Simulation summary

| crystal | symmetry | case | method | remark | result |
|---|---|---|---|---|---|
| ZnF2 (110) | - | ligand transfer F* + HBr → Br* + HF, which hands Br to a top Zn atom (originally bonded to 5 F), simulation cell with a 1.65 nm² cross-section parallel to the surface | rev-vdW-DF2//r²SCAN+rVV10 | not checked against measurements | overall reaction energy, separated reactants to separated products -0.25 eV; reaction energy before product desorption, relative to the separated reactants -0.87 eV; desorption energy (E_des) of the gas-phase product 0.62 eV; energy of reaction from isolated reactants to desorbed products, with the surface in its most stable structure found -0.44 eV |
| reaction 5 MoCl4(g) + 16 SiHCl3(g) → Mo5Si3(s) + 13 SiCl4(g) + 16 HCl(g) | - | - | rev-vdW-DF2 | this method missed its lab check, putting depositions too far uphill | electronic reaction energy ΔEr -3.65 eV; reaction free energy ΔG(T = 200 °C, pi = 1 bar for each gas) -6.83 eV; reaction free energy ΔG(T = 300 °C, pi = 1 bar for each gas) -7.45 eV; reaction free energy ΔG(T = 400 °C, pi = 1 bar for each gas) -8.07 eV |
| reaction Ti(CH3CH(CH2)CH3)(CH3)Cl2* + H* → Ti(CH3)Cl2* + CH3CH(CH3)CH3* on Al-terminated γ-TiAl(110) | - | - | RPBE//rev-vdW-DF2 | this method puts whole depositions too far uphill; may include the slab's own magnetism | reaction energy with each species adsorbed separately -0.52 eV |
| clean Mo(110) single-crystal surface | - | ordered monolayer of the carboxylic acid C7H6O2 (R-COOH → RCOO* + ½ H2, R = phenyl), Γ = 4.09 molecules nm⁻², 2/cell | optB88-vdW on rev-vdW-DF2 geometries | this kind of calculation missed its lab check; such changes were mostly too negative; noisy by about 0.05 eV; a carboxylate has bent over, and binds through its carbon too | WF shift vs. uncoated substrate -0.85 eV |
| rutile TiO2 with 1 Si for Ti in 8 formula units | - | (110) film clamped to the lattice of MoO2, space group Cm, the ideal rutile cell's axes a ≤ b | DFT (PBEsol) | not checked against measurements; for one orientation of the dopants | lattice parameter a 4.707 Å; unit cell parameter b 4.707 Å; length of lattice vector c 2.773 Å; formula-unit volume 30.67 Å3; maximum lattice angle deviation from 90° 3.1 ° |
| pristine α-Al2O3(0001) | - | O atom (bonded to N, and to Al of the surface) of intact adsorbed N2O, adsorbed at a surface density of 0.73 × 10¹⁴ per cm² | HSE06 ΔSCF on r²SCAN+rVV10 geometries | less sure, as electrons probably drifted into a level that the hole pulls down | O 1s binding energy (referenced to the vacuum level of the adsorbate-free surface, calibrated to one measured line) 541.78 eV; O 1s relative binding energy (substrate line set to zero) 6.55 eV |
| gaseous Ge(dmamp) | - | name: (1-dimethylamino-2-methyl-2-propoxo)germanium | ωB97X-D3(BJ) | - | zero-point energy correction 5.498 eV |
| dissociative ionization of gas-phase BClI by electron impact to give BCl⁺ + I + 2e⁻ | - | - | B2GP-PLYP-D3(BJ)//ωB97X-D3(BJ) | not checked against measurements | thermochemical reaction threshold ΔE(0 K) 11.70 eV |
| the aqueous cleavage of the Si-O bond of Si(OSiH3)(OH)2-OSiH3 (a cluster model of SiO2) by acetic acid | - | 3 further explicit waters, etchant at 1 mol/L, associative path | ωB97M-V/SMD//B3LYP-D4 | this method missed its lab check | Gibbs free energy of association of the separated reactants into the reactant complex at 25 °C 17.1 kJ/mol; Gibbs free energy of the first transition state (Si-O bond formation) relative to the separated reactants at 25 °C 77.2 kJ/mol; ΔG of the first intermediate (adduct) vs. separated reactants at 25 °C 74.2 kJ/mol; G_rel of intermediate 2 (adduct, 25 °C, reference: reactants at infinite separation) 73.5 kJ/mol; ΔG(TS3, Si–O cleavage) vs. separated reactants at 25 °C 77.6 kJ/mol; ΔGPC relative to isolated reactants (T = 25 °C) 48.0 kJ/mol |
| yttrium–silicon co-doped tetragonal ZrO2 (P42/nmc), on 6.25% and 3.12% of cation sites respectively, with 1.56% of O sites vacant as compensation | - | relaxed lattice parameters and positions (zero stress), one Zr29Y2SiO63 SQS, no configurational averaging | HSE06 on r²SCAN+rVV10 geometries | the same calculation in r2SCAN+rVV10 missed its lab check | energy relative to the polar o-phase (Pca2_1) -27.5 meV per formula unit |
| diamond cubic Si | Fd-3m | B on Si's site next to S on Si's site, charge 0, C3v symmetry | r2SCAN meta-GGA | - | mean B–Si distance over 3 neighbors of the defect B atom in a 64-site cell with one k-point 2.023 Å; mean S–Si distance over 3 neighbors of the defect S atom in a 64-site cell with one k-point 2.337 Å; total spin magnetic moment 1 Bohr magnetons |
| amorphous InGaZnO4 (cooled at 3 K/ps) | - | Zn atom (neighbours O at 1.95, 2.00 and 2.05 Å; H at 1.75 Å; nearest metal Ga at 2.94 Å; 1.75 Å from the defect) at an O vacancy holding one H (charge +1; as H on metal; the missing O was bonded to 3 In and 1 Zn; nearest metals Zn at 2.0 Å, In at 2.0 Å, In at 2.7 Å, In at 3.1 Å and Ga at 3.3 Å) | r²SCAN ΔSCF | not checked against measurements; a learned potential made the glass; without the cell's charged background, about 0.2 eV higher per unit of positive charge | Zn 2p BE shift vs. mean Zn BE of the defect-free film 0.14 eV |